With BEEF-vdW, we obtain for MnCr2B4 (#71) a magnetic moment of 0.2 μB/atom.
With DFT-PBEsol, we obtain for a (10-10)-oriented surface of Fe3In (#194) (film thickness 9.3 Å) a magnetic moment of 1.7 μB/atom.
Calculations on Cu4ZnCdO8 (#216) with MN15-L yield a magnetic moment of 0.6 μB/atom.
Calculations on YURh4B4C2 (#65) with AM05 yield a magnetic moment of 0.1 μB/atom.
With OFR2, we obtain for Co3Pt2Ni3 (#47) a magnetic moment of 1.1 μB/atom.
With TASK, we obtain for the (100) surface of FePd2Cu (I4/mmm) (3.9 Å film) a magnetic moment of 1.0 μB/atom.
With DFT-r2SCAN, we obtain for the (110) surface of TiVRhGa (F-43m) (4.3 Å film) a magnetic moment of 0.8 μB/atom.
With DFT-r2SCAN, we obtain for Co2Ni3PtCu8 (#5) a magnetic moment of 0.4 μB/atom.
With r2SCAN+rVV10, we obtain for a 2D sheet of FePd2O6 (#162) (2-layer) (remark: doubtful) a magnetic moment of 0.4 μB/atom.
With DFT-HSE06, we obtain for LaFe2Si (#160) a magnetic moment of 1.0 μB/atom.
With DFT-HSE06, we obtain for SrEuMg2Bi4 (Cmcm) a magnetic moment of 0.9 μB/atom.
Calculations on Ni5AuCo2 (#139) with DFT-HSE06 yield a magnetic moment of 1.0 μB/atom.